Computed values

- bare RuAl(110) surface, Cl atom (bonded to Al and 2 Ru of the surface) of reacted AlMe2Cl (split into C2H6Al (on Ru) and Cl (on Al and Ru)), areal coverage of 1.00 per square nanometer: r2SCAN+rVV10 (remark: other products may be lower) adsorbate–surface Cl–Al bond length 2.46 Å, min. Cl-Ru bond length (to surface) 2.49 Å, longest Cl–Ru bond length to the surface 2.51 Å, perpendicular height above the outermost heavy atom of the adsorbate-free substrate 1.9 Å